Mg3Zn2O5 (100) (space group #12), 17.1 Å film by LDA => mean distance to the nearest neighbour 2.018 Å, distance between the film's outermost nuclei 16.19 Å, shortest distance between two atoms 1.850 Å
SrSnS3 (space group #62), In_Sn defect, 25% In by PBEsol => lattice constant a 8.023 Å, lattice constant b 3.885 Å, lattice constant c 14.22 Å, mean distance from the doped site to its 6 nearest neighbours 2.625 Å, change in volume per atom -0.099 %
Ge3Si (space group R3m), (11-20) surface, 8.0 Å film, hydrogen-capped by PBE => distance between the film's outermost nuclei other than H 6.017 Å, shortest distance between two atoms other than H 2.406 Å
hexagonal close-packed nickel (10-10), 6.5 Å film by EAM (force field) => surface energy 1.86 J/m2; vs experimental value: Ni (Fm-3m): mean surface energy 1.81 J/m² (at the melting point)
ScCu2GaO4 (space group #164), Ga_Sc^× defect, 32-atom cell by r2SCAN => mean outward shift of the defect site's first shell of neighbours -0.078 Å, largest shift of a host atom 0.081 Å
Al2GaN3 (space group #139), C_N defect (next to 2 Al and 4 Ga), 1 in 15 by r2SCAN => net spin moment of the cell 1 μB, largest spin moment on one atom 0.195 μB
B3 aluminium antimonide (110), 4.4 Å film by PBEsol => ionization energy 5.16 eV; vs experimental value: ionisation energy 5.15 eV (single crystal, (110) face, photoelectric threshold)
baddeleyite-type TaNO (010), 10.1 Å film by PBE => electron affinity 2.60 eV